compound, case, functional, remark, result
the reactant complex of the gas-phase ligand exchange TaH3Cp2 + AlH3 → TaH4Cp + AlH2Cp, singlet, PBE0-D3(BJ)//ωB97X-D3(BJ), not checked against measurements, relative enthalpy ΔH at 298 K (isolated reactants taken as zero) -96.9 kJ/mol
"4H-SiC(0001), with one H on each top Si atom", "etch step (*C)3Si• + PF5(g) → (*C)3SiF + PF4(g) (the dangling bond taking F from PF5), 0.98 nm² cell", RPBE//r²SCAN+rVV10, r2SCAN+rVV10 missed its lab check on barriers; on the hexagonally stacked one of this polytype's two terraces; semilocal DFT tends to lower or remove radicals' barriers, "forward barrier from the adsorbed state 0.65 eV; E_TS (relative to separated reactants) 0.72 eV; reverse activation energy relative to the adsorbed products 1.78 eV; max(E_later − E_earlier) over all pairs of states on the reaction pathway, desorption included 0.72 eV"